Simulation summary

compound	case	functional	remark	result
D022 Al3Ti(112) / 7 atomic planes of N-terminated rock-salt TiN(111) / D022 Al3Ti(112) junction	layers named in order from the bottom, domain matching 3:10:3 in surface cells, strain within 2.9%, close-packed rows offset in azimuth by 28° then 28° relative to the preceding layer, two leads crystallographically aligned	r²SCAN	this method missed its lab check; an idealized interface; it has moments that may be an artifact; a lower structure may exist	W_adh of the upper Al3Ti on TiN 3.48 J/m²
C40 VSi2(0001) / 4 atomic planes of hcp Ru(0001) / C40 VSi2(0001) junction	lowest layer listed first, matched at 1:3:1 surface cells, strain within 2.2%, close-packed rows parallel	RPBE	the same calculation in r2SCAN missed its lab check; an idealized interface	work of adhesion (between the lower VSi2 and the Ru) 4.18 J/m²; W_ad of the Ru/upper VSi2 interface 4.18 J/m²
fcc rhodium (111) junction with a 7-atomic-plane N-terminated rock-salt TaN(111) liner	layers named in order from the bottom, domain matching 4:3:4 in surface cells, strain within 0.1%, close-packed rows offset in azimuth by 30° then 30° relative to the preceding layer, two leads crystallographically aligned	RPBE	the same calculation in r2SCAN missed its lab check; an idealized interface; a layer is distorted or partly rebuilt; counted to the lower form of the bare face	W_adh between the lower Rh slab and TaN 1.36 J/m²; adhesion strength as work of adhesion, TaN to overlying Rh 1.36 J/m²